MgY₂Ag (No. 123) by hybrid DFT (HSE06) (remark: doubtful: it includes the strain energy of another functional's geometry) -> ΔH_f -0.25 eV/atom
TaWSn₂S₈ (No. 156) by rVV10 -> ΔH_f -0.54 eV/atom
MnPdNiGa (No. 119) by PET-OMat-S (machine-learned potential) -> ΔH_f -0.36 eV/atom
Ni₂AuCuSn₄ (No. 149) by hybrid DFT (HSE06) (remark: doubtful: it includes the strain energy of another functional's geometry) -> ΔH_f -0.19 eV/atom
Y5Lu3Sb8 (R-3m) by vdW-DF-C09 (remark: doubtful: it includes the strain energy of another functional's geometry) -> ΔH_f -1.16 eV/atom
Mg4P2BrCl (I-4) by DFT (r2SCAN) -> ΔH_f -1.07 eV/atom
Na2InScSe4 (I-4) by AM05 (remark: doubtful: it relaxed to a cell whose proportions differ from the given one's by over 8%) -> ΔH_f -1.06 eV/atom
BaRu₂GeP (No. 107) by PET-OMAD-S (machine-learned potential) -> ΔH_f -0.71 eV/atom
PdPtSe4 (Pca21) by DFT (r2SCAN) -> ΔH_f -0.24 eV/atom
Mg₄CdHgS₆ (No. 10) by DFT-PBEsol -> ΔH_f -1.07 eV/atom
In₇N₃P₃As (No. 44) by DFT (r2SCAN) -> ΔH_f -0.13 eV/atom
Ag₂SnGeSi₂P₆ (No. 1), P1 site ordering, fraction of unlike pairs = 50% by hybrid DFT (HSE06) (remark: doubtful: it includes the strain energy of another functional's geometry) -> ΔH_f -0.07 eV/atom
BaInCuS₃ (No. 63) by DFT-PBEsol -> ΔH_f -1.04 eV/atom
Mo₄Au (No. 69) by OFR2 (remark: doubtful: it includes the strain energy of another functional's geometry) -> ΔH_f 0.12 eV/atom
NaZn2AlSe4 (I-42m) by SG4 -> ΔH_f -0.73 eV/atom
Fe₃Sn (No. 223) by DFT (r2SCAN) -> ΔH_f 0.09 eV/atom